crystal & symmetry & case & method & remark & result \\
\hline
zinc-blende aluminum phosphide & - & (110) facet, film thickness 9.7 Å & PBEsol & - & average nearest-neighbour interatomic distance 2.343 angstrom; film thickness t from the outermost nuclear positions 8.097 angstrom; shortest nearest-neighbor distance 2.319 angstrom \\
In4AlAsSb4 & Cm & Mg substituting for In (site 1 of 4), 1 in 12 & PBEsol & - & energy of substitution 0.10 eV \\
RhCo & P$\bar{6}$m2, no. 187 & (11$\bar{2}$0) facet, film thickness 8.0 Å & PBE & - & magnetic moment per atom 1.34 Bohr magnetons per atom \\
PtSn4 & C2/c & neutral O interstitial, 30-atom cell & LAK & - & N(E) within ~0.4 eV of E$_F$ 0.264 states/eV per atom \\
PdP2 & C2/c & (001) surface, 12.4 Å film & WC & - & workfunction 5.03 eV \\
H$_2$P$_2$ZrO$_6$ & P$\bar{3}$m1, no. 164 & - & HSE06 & - & calculated bandgap energy 6.08 eV \\
LaBiOSe$_2$ & P4/nmm, no. 129 & (100) facet, film thickness 6.2 Å & PBE+D3 & - & workfunction 3.47 eV \\
Mg$_2$SnBr$_6$ & C2/m, no. 12 & two-dimensional structure, 2-layer slab & PBE+D3(BJ) & - & electron affinity (EA) 3.44 eV \\
ordered In$_{0.5}$Ga$_{0.5}$S & - & two-dimensional structure & r²SCAN & doubtful & E$_{vac}$ − E$_{VBM}$ 6.77 eV \\
Cs4SnTe4 & P-43m & - & PBEsol & - & hole effective mass (harmonic mean over directions) 4.333 m_0 \\
Zn5S3Te2 & C2 & (100) surface, 13.4 Å film & PBEsol & - & calculated smallest valence-to-conduction band gap at the same k-point 1.197 eV \\
SnSb2Se2Te2 & R3m & - & rev-vdW-DF2 & - & a 4.228 angstrom; lattice parameter c 40.69 angstrom \\
WNb$_3$O$_8$ & Pmmm, no. 47 & - & MACE-MPA-0 (machine-learned potential) & - & arithmetic mean of the Voigt and Reuss shear moduli 65.30 GPa; Hill-averaged Young's modulus 176.8 GPa; highest Gamma-point phonon wavenumber of the calculated cell 505.8 cm-1 \\
SrTaNO$_2$ & Pmc2$_1$, no. 26 & (010) facet, film thickness 17.2 Å & PBE & doubtful: it includes the strain energy of another functional's geometry & surface energy σ 1.77 J m⁻² \\
In5NP3As & Imm2 & - & HSE06 & - & calculated bandgap energy 0.52 eV \\
Al$_4$BSb$_5$ & Imm2, no. 44 & - & PBEsol & - & compression modulus 59 GPa \\